one Ag atom on suspended single-layer 1T-PtS₂ with a closest-spaced pair of V_S, one per face, at its landing site by r2SCAN+rVV10 (remark: this method missed its lab check) → perpendicular distance from the mid-plane of the sheet 1.74 Å
H⁻ formation from gaseous AsHF₂ by electron-induced ion-pair dissociation, leaving AsF₂⁺ by r2SCAN-D4//ωB97X-D3(BJ) (remark: not checked against measurements) → thermochemical onset at 0 K 11.24 eV
O vacancy with added H near the interface of SiO2 on the polar faces of 4H-SiC, a-SiO₂, 0.9 Å from interface 1 with the Si-terminated (0001) face of 4H-SiC by TASK (remark: one site in one model; the passivant doesn't stay bonded at the defect; the same calculation in HSE06 missed its lab check) → +1/0 CTL referenced to the 4H-SiC VBM 1.48 eV, 0/-1 CTL referenced to the 4H-SiC VBM 2.23 eV
amorphous In-Ga-Zn oxide (In:Ga:Zn = 3:2:1), In atom (neighbours O at 2.05, 2.13, 2.17, 2.26 and 2.29 Å; nearest metal Zn at 3.09 Å; 4.66 Å from the defect) at an O vacancy (charge +1; the missing O was bonded to 3 In and 1 Ga; nearest metals In at 1.9 Å, In at 2.3 Å, In at 2.5 Å, Ga at 2.8 Å and In at 3.8 Å) by LAK on r2SCAN geometries (remark: a learned potential made the glass; it may ionize in a larger cell; this form is never the stable one in HSE06) → spin-up minus spin-down s-electron count in the atomic PAW sphere 0.008 electrons, p spin population ρp inside the atom's PAW sphere 0.003 electrons, d-orbital spin population in the atom's PAW sphere 0.000 electrons
non-crystalline In–Ga–Zn oxide with [In]:[Ga]:[Zn] = 2:1:1, quenched sample no. 5, free of defects by HSE06 ΔSCF on r2SCAN geometries (remark: such values missed their lab check; a learned potential made the glass) → change in the mean O 1s − In 3d binding energy difference relative to crystalline In₂O₃ 0.04 eV, shift of the average ΔBE (O 1s − Ga 2p) from its value in crystalline β-Ga₂O₃ -0.25 eV, change in the mean O 1s − Zn 2p binding energy difference relative to crystalline ZnO -0.21 eV
non-crystalline In–Ga–Zn oxide with [In]:[Ga]:[Zn] = 5:1:3, O atom (bonded to 3 In and 1 Zn at 1.92 to 2.30 Å), quenched sample no. 2, free of defects by r2SCAN with semicore states (remark: such values missed their lab check; a learned potential made the glass) → ¹⁷O quadrupolar coupling constant C_Q 2.97 MHz
non-crystalline In–Ga–Zn oxide with [In]:[Ga]:[Zn] = 1:1:2, O atom (bonded to 1 Ga and 2 Zn; 3.05 Å from the defect) at an O vacancy holding two H (charge 0; as two H on metals; the missing O was bonded to 2 In and 2 Zn; nearest metals Zn at 1.8 Å, In at 2.2 Å, In at 2.4 Å, Zn at 3.0 Å and Ga at 3.4 Å) by HSE06 on r2SCAN geometries (remark: such values missed their lab check; a learned potential made the glass) → ¹⁷O quadrupolar coupling constant C_Q 3.74 MHz
gaseous GeHF2Cl⁻, doublet, anion of: chlorodifluorogermane by ωB97X-D3(BJ) → chlorine–germanium–hydrogen angle 95 deg, ∠F–Ge–F 95 deg, smallest fluorine–germanium–hydrogen angle 97 deg, maximum F–Ge–H valence angle 103 deg
pseudomorphically strained Au thin film on an adsorbate-free W-terminated WC(0001) substrate by rev-vdW-DF2 (remark: the same calculation in r2SCAN+rVV10 missed its lab check on wetting) → wetting energy per atom for monolayer 1 (relative to unstrained bulk metal, negative if wetting is favorable) -0.72 eV, layer-resolved formation energy per atom, ML 2, relative to unstrained bulk metal -0.14 eV, layer-resolved formation energy per atom, ML 3, relative to unstrained bulk metal -0.08 eV, change in surface energy on adding the first monolayer, relative to the bulk metal -1.57 J/m^2, per-atom atomization energy of the first adsorbed monolayer, to free atoms and the bare substrate 4.09 eV
OH/(2×1)-O/W(110) with half a monolayer of threefold-site O, molecular adsorption, coverage 0.88 nm⁻² by r2SCAN+rVV10 → shortest O-W bond length between adsorbate and surface 2.10 Å, largest O-H bond length change upon adsorption -0.004 Å
Co at the (101̄2)[12̄10] symmetric tilt grain boundary in hcp Ru, substitutional at Ru site, 5.84 solute atoms/nm² by DFT (r2SCAN) (remark: the functionals differ on the solute's moment) → m_Co, magnetic moment of the Co solute 1.61 Bohr magnetons
a Ga vacancy with added 2 H near the interface of amorphous SiO2 on amorphous InGaZnO4, 2.6 Å into the amorphous InGaZnO4 from interface 1 by HISS (remark: one site in one model; a metastable level in HSE06; the glass itself may hold the carrier; includes a wider rearrangement of the stack; the same calculation in HSE06 missed its lab check) → ε(+1/0) − E_VBM, a-InGaZnO₄ 3.01 eV, ε(0/-1) − E_VBM, a-InGaZnO₄ 0.62 eV
wurtzite ZnO, H interstitial (Hᵢ), charge +1, atom: Zn with 4 O at 1.91 to 2.26 Å and 3 Zn at 2.74 Å, 2.1 Å from the defect by PBEsol ΔSCF on r2SCAN geometries (remark: such values missed their lab check, which had only other elements) → EB(Zn 2p) − EB(Zn 2p, perfect crystal) 1.05 eV
wet-etch step in which HF in water breaks the Si-C bond of the SiC or SiCO model cluster Si(OH)₃-C(SiH₃)₃, 3 additional explicit water molecules, 1 M etchant, associative mechanism by ωB97M-V/SMD//B3LYP-D4 (remark: this method missed its lab check) → G(reactant complex) − G(separated reactants) at 25 °C 17.9 kJ mol⁻¹, G(TS1) − G(separated reactants) for Si–F formation at 25 °C 72.7 kJ mol⁻¹, relative Gibbs energy of intermediate 1 (adduct, 25 °C, separated reactants = 0) 39.8 kJ mol⁻¹, relative Gibbs energy ΔG of INT2 (bond cleaved, incoming group bound to the central atom, 25 °C, separated reactants as zero) 100.7 kJ mol⁻¹, ΔG(separated reactants → TS3) at 25 °C with 3 H transfers in TS3 105.1 kJ mol⁻¹, G(product complex) − G(separated reactants) at 25 °C -75.4 kJ mol⁻¹
Co/Si-terminated CoSi(100) slab with In substituted for one of its top-layer Si atoms by r2SCAN+rVV10 on rescaled rev-vdW-DF2 geometries (remark: the same calculation in rev-vdW-DF2 missed its lab check on pure metals; the slab may have a lower magnetic state; the clean slab may be magnetic) → substitution energy E_sub with InH₃ gas minus 3/2 H₂ as the In reservoir and solid Si as the Si reservoir -1.26 eV
a-Al₂O₃ on bixbyite-type In₂O₃(001), In atom (bonded to 5 O at 2.06 to 2.38 Å; 2.5 Å from the defect's centre; 0.9 Å into the bixbyite In2O3 from the interface) at an O vacancy (charge +2; 1.2 Å into the amorphous Al2O3 from the interface) in a stack by r2SCAN ΔSCF on HSE06 geometries (remark: atoms' shifts narrowly missed their lab check; one small model of the interface) → In 3d binding energy shift with respect to the same atom without the defect 1.01 eV
glassy TiO₂, one Ne atom, passing through a ring of 5 Ti and 5 O at one periodic cell's bottleneck, centred 1.79 Å from the nearest atom of the undisturbed structure, closest contact 2.18 Å between Ne of the gas and O of the glass by r2SCAN+rVV10 (remark: a learned potential made the glass) → jump length across the barrier 5.8 Å, maximum displacement of any glass atom between the initial and final states of the hop 0.3 Å, diffusion barrier of that individual hop from its less stable site, with coarser settings 0.50 eV, single-hop migration barrier from the deeper site (coarser settings) 1.11 eV
amorphous Ga-Zn oxide (Ga:Zn = 1:5), O atom (bonded to 1 Ga and 3 Zn at 1.87 to 2.06 Å) (the lower in coupling of 2 such), defect-free, quenched sample 1 by r2SCAN with semicore states (remark: such values missed their lab check; a learned potential made the glass) → ¹⁷O quadrupolar coupling constant C_Q -2.02 MHz
amorphous InGaZnO4 of low density (4.75 g/cm³), O atom (bonded to 2 In and 1 Ga; 3.37 Å from the defect) at interstitial H (charge +1; as a hydroxyl; nearest metals Ga at 2.5 Å, In at 2.8 Å, In at 2.9 Å, In at 3.0 Å and In at 3.0 Å) by DFT (r2SCAN) (remark: not checked against measurements; a learned potential made the glass; includes a lasting rearrangement of the glass; without the cell's charged background, about 0.2 eV higher per unit of positive charge; with the core hole its sign may differ) → O 1s BE shift (initial state only) vs. mean O BE of the defect-free film -0.27 eV, ΔEB(O 1s, initial state) with respect to the same site in the defect-free cell 0.18 eV
gas-phase dissociative ionization e⁻ + ZnEt(SH) → Zn(SH) + C2H5⁺ + 2 e⁻ by r2SCAN-D4//ωB97X-D3(BJ) (remark: not checked against measurements) → thermochemical onset at 0 K 10.93 eV
bare CoSi₂(111) slab whose topmost trilayer is Si–Co–Si, O atom (bonded to H, and to Si and Co of the surface) of intact adsorbed OH, adsorbate coverage of 0.91 per nm² by r2SCAN ΔSCF on r2SCAN+rVV10 geometries (remark: its lab check passed, but had no case like this) → O 1s core-level binding energy relative to EF (calibrated against one experimental peak) 531.97 eV
ZnS (No. 216), 1/2[11̄0](111) slip, shuffle set, εxx = εyy = −2% with x and y in the slip plane by HSE06 on r2SCAN geometries (remark: not checked against measurements) → γ_usf, relaxed parallel as well as perpendicular to the slip plane 801 mJ/m²
an isolated pair of neutral Nb and Tl atoms, lowest electronic state found, spin-unrestricted by scalar-relativistic PBE0 (remark: unlike r2SCAN's) → net unpaired electron count at an internuclear distance of 0.45 Å 4
RuSi (No. 221), unsupported Ø 0.81 nm nanowire with [100] axial orientation, made, Ru₆Si₆ per period, 12 atoms in total by PBEsol on rescaled r2SCAN geometries (remark: functionals differ widely on its moments; its moments gain little, and may vanish with more k-points) → density of states at the Fermi level 0.879 states/(eV atom)